DFT results

We ran HSE on the (Cl_O + Nb_Zr) complex in monoclinic zirconium dioxide [P21/c, No. 14] (charge -1, spin 1/2, on the O site with 3 Zr at a mean 2.09 Å, about C1 symmetry, nucleus: Cl with 1 Nb at 2.39 Å, 2 Zr at 2.45 to 2.61 Å and 3 O at 2.64 to 2.72 Å, part of the defect, 2.39 Å from the atom with the most spin) and found that its ³⁵Cl NQCC is 11.3 MHz, its EFG asymmetry (Vxx − Vyy)/Vzz is 0.80, its N↑ − N↓ in the atom's Voronoi cell is 0.027 electrons, its p-projected spin magnetization within the atom's PAW sphere is -0.004 electrons and its d-orbital spin population in the atom's PAW sphere is 0.009 electrons.
We ran PBEsol on HSE06 geometries on Cl_i in diamond cubic silicon (charge 0, spin 1/2, about C2 symmetry, nucleus: Cl with 2 Si at 2.17 Å, part of the defect, 2.17 Å from the atom with the most spin) (remark: the cell is far too small for this state; sensitive to the k-mesh) and found that its ³⁵Cl NQCC is -33.7 MHz and its N↑ − N↓ in the atom's Voronoi cell is 0.005 electrons.